First-principles data

| crystal | space group | system | functional | remark | result |
|---|---|---|---|---|---|
| C6H6O7 | P212121 | under an applied pressure of 1.5 GPa | r²SCAN+rVV10 | doubtful | me* 4.86 mₑ |
| MgMnSe2 | P-4m2 | - | GGA-PBEsol | - | me* 1.82 mₑ |
| cubic Laves phase ScNi2 | - | under an applied pressure of 5 GPa | r2SCAN meta-GGA | - | near-Fermi-level density of states (DOS, window half-width ≈ 0.2 eV) 0.643 states/eV per atom |
| Pb4SiC3 | P-6m2 | - | r²SCAN+rVV10 | - | near-Fermi-level density of states (DOS, window half-width ≈ 0.2 eV) 0.413 states/eV per atom |
| CsLiTeBr4Cl2 | C2 | under an applied pressure of 4 GPa | GLLB-SC | - | me* 1.01 mₑ |
| CeNiSi | I41md | - | LDA+U | - | near-Fermi-level density of states (DOS, window half-width ≈ 0.2 eV) 1.582 states/eV per atom |
| Ti2AlC MAX phase | - | biaxially strained by +4.5% in the (10-10) plane | optPBE-vdW | - | near-Fermi-level density of states (DOS, window half-width ≈ 0.2 eV) 0.390 states/eV per atom; strain-induced change in total energy 50.22 meV per atom; avg. in-plane stress (+ = tension) 11.62 GPa |
| RuF2I2 | Cmmm | - | r²SCAN+rVV10 | doubtful: the result may have an error that comes from the set-up or the analysis | max. atomic spin moment ms 1.231 Bohr magnetons |